{"compound": "HgVBr3", "space_group": "P-1", "method": "r2SCAN+U+rVV10", "mean net atomic charge of Hg from Bader analysis [e]": 0.05, "mean net atomic charge of V from Bader analysis [e]": 1.60, "mean net atomic charge of Br from Bader analysis [e]": -0.55}
{"compound": "LiBa2Ag4Al5", "space_group": "Amm2", "method": "r²SCAN", "formation energy per atom [eV/atom]": -0.29}